Calculated properties

crystal  symmetry  system  functional  result
InGaAsSb  P4/mmm  -  DFT-r2SCAN  electronic DOS in a window of about ±0.2 eV centered on the Fermi energy 0.545 states/eV per atom; average electron speed at the Fermi level 8.189 10⁵ m/s
Zn<sub>2</sub>AuLaSi  #44  -  DFT-r2SCAN  electronic DOS in a window of about ±0.2 eV centered on the Fermi energy 0.335 states/eV per atom
Al<sub>3</sub>InAs<sub>3</sub>Sb  #38  -  DFT-HSE06  cell volume per atom 26 Å^3/atom
Sn<sub>2</sub>AgAu<sub>8</sub>  #12  -1% [100] uniaxial strain  vdW-DF-cx  calculated VBM–CBM gap 0.0 eV